We ran GGA-PBEsol on the (100) surface of FeCo3 (I4/mmm) (3.5 Å film) and found that its work function Φ is 4.7 eV.
When a neutral S vacancy (site 1 of 2) in rhombohedral S1 Sn1 Te1 (R3m) (24-atom cell, from the pure elements) is calculated with r²SCAN, the E_f is 1.4 eV.
We ran GGA-PBEsol on a (010)-oriented orthorhombic In2 O5 V1 surface (Cmcm) (10.7 Å film) and found that its total magnetic moment per atom is 0.1 μB/atom.
When a (110)-oriented tetragonal Co1 Ti4 Zn3 surface (P4/mmm) (4.3 Å film) is calculated with HSE (remark: doubtful: it includes the strain energy of another functional's geometry), the surface energy σ is 1.5 J/m^2.
We ran r²SCAN on La9ScSn2 (P4/mmm) and found that its mean density of states in a window of roughly ±0.4 eV centred on E_F is 1.282 states/eV per atom.
When MgHfPt2Bi2 (I-42d) is calculated with GGA-PBEsol (remark: without LO-TO splitting), the ω_max(Γ) is 222 cm^-1.
When hexagonal In1 Pt1 Sr1 (P-62m) is calculated with SevenNet-0 (machine-learned potential), the B_0 is 68 GPa.
We ran r²SCAN on rhombohedral Be1 S3 Se1 Zn3 (R3m) and found that its effective mass of electrons is 0.26 m₀.